First-principles data

compound & case & theory & remark & adsorption energy (negative if bound) [eV] \\
\hline
ZrI4 adsorbed on α-cristobalite SiO2(101) with 4.9 single silanols per nm² & coverage 0.61 per nm², intact & RPBE-D3//r²SCAN+rVV10 & the same calculation in r2SCAN+rVV10 missed its lab check & -0.84 \\